CuGe2P3 (space group Imm2) by r²SCAN -> net magnetic moment μ 0.00 μB/atom
zircon-type lanthanum orthophosphate by r²SCAN -> net magnetic moment μ 0.00 μB/atom
LiSb2Te (space group P-3m1) by r²SCAN -> net magnetic moment μ 0.00 μB/atom
Cu3VTe3Se (space group R3m) by r²SCAN -> net magnetic moment μ 0.00 μB/atom
Y4OsBr4 (space group C2/c) by r²SCAN -> net magnetic moment μ 0.00 μB/atom
Ti5ON4 (space group R-3m) by r²SCAN -> net magnetic moment μ 0.00 μB/atom
La2FeN3 (space group Immm) by r²SCAN -> net magnetic moment μ 0.00 μB/atom
Pt2PbBi (space group P-6m2) by r²SCAN -> net magnetic moment μ 0.00 μB/atom